HSE06 predicts that Cu2S [Cmcm] has a calculated lowest direct bandgap of 1.68 eV. Experiment gives Cu2S (γ) a smallest direct gap of 1.83 eV (film, 300 K, transmission and reflection). r2SCAN+rVV10 gives Cs4Au2O [I-42m] a net spin moment of 0.00 μ_B/atom.